Computed values

amorphous In-Ga-Zn oxide (In:Ga:Zn = 2:3:1), In atom (bonded to 5 O; to 6 O without the defect; 2.31 Å from the defect) at an O vacancy (charge +2; the missing O was bonded to 2 In, 1 Ga and 1 Zn; nearest metals In at 2.1 Å, Ga at 2.2 Å, In at 2.3 Å, Zn at 2.6 Å and In at 3.2 Å) by LAK on r²SCAN geometries (remark: such values missed their lab check, which had only other elements; a learned potential made the glass) → quadrupole coupling C_Q of ¹¹⁵In -144 MHz
In-Ga-O in the amorphous phase (In:Ga at. ratio 2:1), In atom (bonded to 6 O; 3.36 Å from the defect) at an O vacancy (charge +2; the missing O was bonded to 2 In and 1 Ga; nearest metals Ga at 2.6 Å, In at 2.6 Å, In at 2.8 Å, In at 3.2 Å and In at 3.4 Å) by LAK on r²SCAN geometries (remark: such values missed their lab check, which had only other elements; a learned potential made the glass; includes a lasting rearrangement of the glass) → quadrupole coupling C_Q of ¹¹⁵In -253 MHz
amorphous In-Ga-Zn oxide (In:Ga:Zn = 4:1:1), In atom (bonded to 5 O; 3.39 Å from the defect) at interstitial H (charge +1; as a hydroxyl; nearest metals Zn at 2.3 Å, Ga at 2.5 Å, In at 2.6 Å, In at 3.4 Å and In at 3.4 Å) by HSE06 on r²SCAN geometries (remark: such values missed their lab check, which had only other elements; a learned potential made the glass; includes a lasting rearrangement of the glass) → quadrupole coupling C_Q of ¹¹⁵In 174 MHz
amorphous In-Ga-Zn oxide (In:Ga:Zn = 3:2:1), In atom (bonded to 6 O; 3.78 Å from the defect) at interstitial H (charge -1; as H on metal; nearest metals In at 1.8 Å, In at 2.2 Å, Ga at 3.0 Å, Zn at 3.6 Å and In at 3.7 Å) by DFT (r2SCAN) (remark: such values missed their lab check, which had only other elements; a learned potential made the glass; usually not the lowest form at this charge; includes a lasting rearrangement of the glass) → quadrupole coupling C_Q of ¹¹⁵In -325 MHz, field-gradient asymmetry η 0.32
In-Zn-O in the amorphous phase (In:Zn at. ratio 1:1), In atom (bonded to 5 O; to 6 O without the defect; 3.79 Å from the defect) at an O vacancy (charge +2; the missing O was bonded to 1 In and 2 Zn; nearest metals Zn at 2.1 Å, Zn at 2.1 Å, In at 2.5 Å, In at 3.4 Å and Zn at 3.5 Å) by LAK on r²SCAN geometries (remark: such values missed their lab check, which had only other elements; a learned potential made the glass) → quadrupole coupling C_Q of ¹¹⁵In 177 MHz
In-Ga-O in the amorphous phase (In:Ga at. ratio 3:1), In atom (bonded to 5 O at 2.06 to 2.18 Å), melt-quench model no. 8, without defects by r²SCAN with semicore states (remark: such values missed their lab check, which had only other elements; a learned potential made the glass) → quadrupole coupling C_Q of ¹¹⁵In 292 MHz
amorphous In-Zn oxide (In:Zn = 1:3), In atom (bonded to 4 O; to 5 O without the defect; 2.14 Å from the defect) at an O vacancy (charge 0; the missing O was bonded to 1 In and 3 Zn; nearest metals Zn at 1.5 Å, Zn at 1.5 Å, In at 2.1 Å, Zn at 2.5 Å and Zn at 3.0 Å) by DFT (r2SCAN) (remark: such values missed their lab check, which had only other elements; a learned potential made the glass; it may ionize in a larger cell; the sign means little, as η is near 1) → quadrupole coupling C_Q of ¹¹⁵In -164 MHz, field-gradient asymmetry η 0.99
a-InGaZnO (In:Ga:Zn = 1:3:2), In atom (bonded to 6 O at 2.05 to 2.32 Å), melt-quench model no. 6, without defects by r²SCAN with semicore states (remark: such values missed their lab check, which had only other elements; a learned potential made the glass) → quadrupole coupling C_Q of ¹¹⁵In 231 MHz